DFT results

crystal & symmetry & case & method & remark & static dielectric constant ε0 \\
\hline
SrGa4O7 & C2/c, #15 & +0.75% uniaxial deformation along [010] & r2SCAN & - & 9.6 \\
Cs2H4AsP & Imm2, #44 & - & r2SCAN & - & 9.2 \\
Zn5CdS4Te2 & Cm, #8 & - & PBEsol & doubtful & 10.6 \\
Sr3ZnO4 & I-42m, #121 & - & PBEsol & - & 12.3 \\